First-principles data

perovskite SrTiO3 with 1 Zr for Ti in 4 formula units ((111) film at -2% biaxial strain, space group P1) was studied in r2SCAN+rVV10 (remark: not checked against measurements; for one orientation of the dopants), where its O-projected weight of the valence band edge equals 0.97 and its fraction of Ti character at the bottom of the conduction band equals 0.95.

Within r2SCAN+rVV10, anatase-structured TiO2–HfO2 ordered as a (001) superlattice (m = 3 and n = 1 cation layers, stress σ = 0, C2) (remark: not checked against measurements; its symmetry isn't settled) is found to have an O-projected weight of the valence band edge of 0.97 and a fraction of Ti character at the bottom of the conduction band of 0.97.

Within r2SCAN+rVV10, rutile-type TiO2 with 1 Sn substituted for Ti per 16 formula units (stress-free, space group Fmmm) (remark: not checked against measurements) is found to have an O-projected weight of the valence band edge of 0.98 and a fraction of Ti character at the bottom of the conduction band of 0.95.

Within r2SCAN+rVV10, a perovskite cell of 8 BaTiO3 units with 1 of its barium atoms replaced by magnesium (unstressed P4mm structure) (remark: not checked against measurements) is found to have an O-projected weight of the valence band edge of 0.99 and a fraction of Ti character at the bottom of the conduction band of 0.97.

Within r2SCAN+rVV10, perovskite BaTiO3 ((001) film clamped to the lattice of SrMoO3, space group Cm) (remark: not checked against measurements) is found to have an O-projected weight of the valence band edge of 0.99, a fraction of Ti character at the bottom of the conduction band of 0.93 and a fraction of O character at the bottom of the conduction band of 0.05.

Within r2SCAN+rVV10, rutile-type TiO2 with 1 Zr substituted for Ti per 8 formula units (unstressed C2/m structure) (remark: not checked against measurements) is found to have an O-projected weight of the valence band edge of 0.98 and a fraction of Ti character at the bottom of the conduction band of 0.95.

Within r2SCAN+rVV10, a perovskite cell of 8 SrTiO3 units with 5 of its strontium atoms replaced by barium (one SQS supercell relaxed to zero stress, Cm symmetry) (remark: not checked against measurements) is found to have an O-projected weight of the valence band edge of 0.99, a fraction of Ti character at the bottom of the conduction band of 0.90 and a fraction of O character at the bottom of the conduction band of 0.07.

Within r2SCAN+rVV10, RP-phase Sr3Ti2O7 (pseudomorphic (001) layer, equibiaxial strain 0%, crystal symmetry I4/mmm) (remark: not checked against measurements) is found to have an O-projected weight of the valence band edge of 0.98 and a fraction of Ti character at the bottom of the conduction band of 0.94.

Within r2SCAN+rVV10, anatase TiO2 with 1 Ba for Ti and 1 O vacancy in 12 formula units (lowest arrangement found, stress-free, space group P1) (remark: not checked against measurements; the anatase cell is partly reconstructed) is found to have an O-projected weight of the valence band edge of 0.94, a Ti-projected weight of the valence band edge of 0.06, a fraction of Ti character at the bottom of the conduction band of 0.93 and a fraction of O character at the bottom of the conduction band of 0.07.

Within r2SCAN+rVV10, Ruddlesden-Popper Ca2TiO4 ((001) film at 0% biaxial strain, space group Pbca) (remark: not checked against measurements) is found to have an O-projected weight of the valence band edge of 0.95 and a fraction of Ti character at the bottom of the conduction band of 0.95.

Within r2SCAN+rVV10, a rutile TiO2 supercell (12 formula units) containing 1 oxygen vacancy and 2 Dy substituting for Ti (most stable configuration found, fully relaxed cell, P1 symmetry) (remark: not checked against measurements; the rutile cell is partly reconstructed; the rutile cell can't hold a distortion that may lower it; 4f levels left out) is found to have an O-projected weight of the valence band edge of 0.98, a fraction of Ti character at the bottom of the conduction band of 0.89 and a fraction of O character at the bottom of the conduction band of 0.09.

a coherent, periodic multilayer of rock-salt-type MgO and CaO with layers parallel to (001) ((m, n) = (2, 2) cation layers, stress σ = 0, space group P4/nmm) was studied in r2SCAN+rVV10 (remark: not checked against measurements), where its O-projected weight of the valence band edge equals 0.99 and its fraction of Ca character at the bottom of the conduction band equals 0.97.

Within r2SCAN+rVV10, RP-phase Sr3Zr2O7 ((001) film at -2% biaxial strain, space group Cmc21) (remark: not checked against measurements) is found to have an O-projected weight of the valence band edge of 0.95, a fraction of Zr character at the bottom of the conduction band of 0.73, a fraction of Sr character at the bottom of the conduction band of 0.19 and a fraction of O character at the bottom of the conduction band of 0.08.

Within r2SCAN+rVV10, GdAlO3 crystallized in a perovskite lattice (Pnma (No. 62), relaxed to zero stress) (remark: not checked against measurements; 4f levels left out) is found to have an O-projected weight of the valence band edge of 0.91, a Gd-projected weight of the valence band edge of 0.08, a fraction of Gd character at the bottom of the conduction band of 0.83 and a fraction of O character at the bottom of the conduction band of 0.17.

Within r2SCAN+rVV10, rock-salt MgO with 4 Be for Mg in 16 formula units (lowest arrangement found, stress-free, space group Pmn21) (remark: not checked against measurements) is found to have an O-projected weight of the valence band edge of 0.96, a fraction of O character at the bottom of the conduction band of 0.48, a fraction of Be character at the bottom of the conduction band of 0.26 and a fraction of Mg character at the bottom of the conduction band of 0.25.

anatase-type TiO2 containing 1 oxygen vacancy and 2 Ti-site Sc for every 8 formula units (most stable configuration found, fully relaxed cell, P1 symmetry) was studied in r2SCAN+rVV10 (remark: not checked against measurements; the anatase cell is probably only metastable; the anatase cell is partly reconstructed), where its O-projected weight of the valence band edge equals 0.94, its fraction of Ti character at the bottom of the conduction band equals 0.95 and its fraction of O character at the bottom of the conduction band equals 0.05.

Within r2SCAN+rVV10, a rutile TiO2 supercell (16 formula units) with 1 Al substituting for Ti and 1 F for O (lowest-energy arrangement identified, zero stress, space group Cm (No. 8)) (remark: not checked against measurements) is found to have an O-projected weight of the valence band edge of 0.97 and a fraction of Ti character at the bottom of the conduction band of 0.96.

anatase-type TiO2 containing 1 oxygen vacancy and 2 Ti-site Bi for every 12 formula units (most stable configuration found, fully relaxed cell, P1 symmetry) was studied in r2SCAN+rVV10 (remark: not checked against measurements; the anatase cell is partly reconstructed), where its O-projected weight of the valence band edge equals 0.70, its Bi-projected weight of the valence band edge equals 0.21, its Ti-projected weight of the valence band edge equals 0.09, its fraction of Ti character at the bottom of the conduction band equals 0.94 and its fraction of O character at the bottom of the conduction band equals 0.05.

Within r2SCAN+rVV10, a (111) superlattice composed of the perovskites SrTiO3 and CaHfO3 (3 and 1 cation planes in turn, stress-free, space group R3) (remark: not checked against measurements) is found to have an O-projected weight of the valence band edge of 0.96, a fraction of Ti character at the bottom of the conduction band of 0.86, a fraction of O character at the bottom of the conduction band of 0.06 and a fraction of Hf character at the bottom of the conduction band of 0.05.

anatase-type TiO2 containing 1 oxygen vacancy and 2 Ti-site B for every 8 formula units (most stable configuration found, fully relaxed cell, P1 symmetry) was studied in r2SCAN+rVV10 (remark: not checked against measurements; the anatase cell is probably only metastable), where its O-projected weight of the valence band edge equals 0.94, its Ti-projected weight of the valence band edge equals 0.06 and its fraction of Ti character at the bottom of the conduction band equals 0.96.

Within r2SCAN+rVV10, LaAlO3 crystallized in a perovskite lattice (pseudomorphic (001) layer, equibiaxial strain -2%, crystal symmetry I4/mcm) (remark: not checked against measurements) is found to have an O-projected weight of the valence band edge of 0.96, a fraction of La character at the bottom of the conduction band of 0.90 and a fraction of O character at the bottom of the conduction band of 0.10.

Within r2SCAN+rVV10, Sn-alloyed RP Sr2TiO4 (2 Ti → Sn per 4 f.u.) (lowest arrangement found, stress-free, space group Cmmm) (remark: not checked against measurements; its symmetry isn't settled) is found to have an O-projected weight of the valence band edge of 0.98, a fraction of Ti character at the bottom of the conduction band of 0.86 and a fraction of O character at the bottom of the conduction band of 0.08.

Within r2SCAN+rVV10, a rutile TiO2 supercell (8 formula units) with 1 Al substituting for Ti and 1 F for O (coherent epitaxial (110) film on MoO2, most stable of the arrangements tested, P1 structure) (remark: not checked against measurements) is found to have an O-projected weight of the valence band edge of 0.93, a Ti-projected weight of the valence band edge of 0.06, a fraction of Ti character at the bottom of the conduction band of 0.92 and a fraction of O character at the bottom of the conduction band of 0.08.

Within r2SCAN+rVV10, a rutile TiO2 supercell (8 formula units) containing 1 oxygen vacancy and 2 Ga substituting for Ti (coherent epitaxial (110) film on MoO2, most stable of the arrangements tested, P1 structure) (remark: not checked against measurements; for one orientation of the dopants) is found to have an O-projected weight of the valence band edge of 0.96, a fraction of Ti character at the bottom of the conduction band of 0.87 and a fraction of O character at the bottom of the conduction band of 0.10.